First-principles data

| Crystal | Symmetry | System | Functional | N(E) within ~0.2 eV of EF [states/eV per atom] | Strain energy [meV per atom] | σ_uniaxial (tensile > 0) [GPa] |
|---|---|---|---|---|---|---|
| As2NaSn2 | R-3m | -1.2% uniaxial strain along [1-100] | PW91 | 0.328 | 0.645 | -0.677 |